Calculated properties

CF<sub>3</sub>I → CF<sub>2</sub>I + F (gas phase)
functional: B2GP-PLYP-D3(BJ)//ωB97X-D3(BJ)
remark: not checked against measurements
D_0: 5.01 eV

non-crystalline In–Ga–Zn oxide with [In]:[Ga]:[Zn] = 4:1:1, Zn atom (neighbours O at 1.87, 1.91 and 1.93 Å; nearest metal In at 3.05 Å; 1.96 Å from the defect) at an O vacancy holding one H (charge 0; as H on metal; the missing O was bonded to 1 In and 2 Ga; nearest metals In at 1.9 Å, Zn at 2.0 Å, In at 2.4 Å, In at 2.5 Å and Ga at 3.4 Å)
functional: HSE06 on r2SCAN geometries
remark: not checked against measurements; a learned potential made the glass; the structure isn't a minimum in HSE06; the isotropic part lacks core polarization; this form is never the stable one in HSE06
A<sub>iso</sub>(⁶⁷Zn): 11.4 MHz
⁶⁷Zn HFC tensor principal value of least magnitude: 5.1 MHz
principal value of A(⁶⁷Zn) with the second-largest magnitude: 7.1 MHz
⁶⁷Zn hyperfine tensor eigenvalue of greatest magnitude: 21.9 MHz

dried a-SiO<sub>2</sub> with strained, exposed Si sites and 1.4 free OH/nm², HfCl4 adsorbed on a full inhibitor layer of aniline (bound by aniline → C6H6N* + H*; 1.4 per nm²), less one molecule per cell,, 1.45 nm² supercell
functional: transition-state theory on r2SCAN+rVV10
remark: not checked against measurements; one patch of a glass that a learned potential made; the slab has a lower form; with estimated vibrations
activation energy of non-dissociative desorption at 250 °C (Arrhenius): 1.38 eV
lg(A/s⁻¹) for desorption of the undissociated molecule, T = 250 °C: 17.5
common logarithm of k<sub>des</sub> in s⁻¹ for the molecularly adsorbed species leaving intact at 150 °C: 1.0
common logarithm of k<sub>des</sub> in s⁻¹ for the molecularly adsorbed species leaving intact at 250 °C: 4.2
common logarithm of k<sub>des</sub> in s⁻¹ for the molecularly adsorbed species leaving intact at 350 °C: 6.3

reaction SiH2OCH3* → SiHOCH3* + H* on Si-terminated ZrSi2(021) (axes c < a < b)
functional: harmonic transition-state theory on rev-vdW-DF2
remark: this method missed its lab check on barriers
base-10 logarithm of the forward reaction rate constant in s⁻¹ at 200 °C: 7.7
base-10 logarithm of the forward reaction rate constant in s⁻¹ at 300 °C: 8.5
base-10 logarithm of the forward reaction rate constant in s⁻¹ at 400 °C: 9.1
log10 of the reverse rate constant in s⁻¹ at 300 °C, per site at unit coverages: 8.0